First-principles data

Mg2YAs2(11-20) slab (No. 164), 10.7 Å film | r2SCAN meta-GGA | theoretical band gap Eg 0.0 eV
FrAt (Pm-3m) | GGA-PBEsol | theoretical band gap Eg 2.5 eV
Ga5ScN6 (C2/m) | M05 | theoretical band gap Eg 3.7 eV
Y4Zn3Sn (No. 166) | HSE06 hybrid DFT | theoretical band gap Eg 0.0 eV